Task: estimate the DFT-r2SCAN result for a Ga atom (neighbours O at 1.80, 1.87, 1.87 and 1.89 Å; nearest metal Ga at 3.12 Å; 3.16 Å from the defect) at interstitial H (charge 0; as H on metal; nearest metals Zn at 1.9 Å, In at 2.7 Å, Ga at 2.9 Å, Ga at 3.2 Å and In at 3.2 Å) in InGaZnO4 in the amorphous state (remark: a learned potential made the glass; the structure isn't a minimum in HSE06; this form is never the stable one in HSE06).
Answer: l = 0 component of the spin population in the atom's PAW augmentation sphere -0.001 electrons, p component of the local spin magnetization in the PAW sphere -0.001 electrons and d component of the site-projected spin magnetisation (PAW sphere) 0.001 electrons